We ran PBEsol on AuSi (Pnma) (on the lattice of AuAl) (remark: without LO-TO splitting) and found that its highest zone-center phonon is 291 cm⁻¹.